DFT results

We ran HSEsol on Pb3Ti2SnO9 (Cm) (-4.5% uniaxial strain along [001]) and found that its theoretical Eg^dir is 3.602 eV.
We ran r2SCAN+D4 on 15R-carborundum (R3m, #160) (+0.75% shear strain between [11-20] and [1-100]) and found that its theoretical Eg^dir is 3.685 eV. As measured, unstrained SiC (cubic, F-43m) has a smallest direct gap of 6.0 eV (300 K).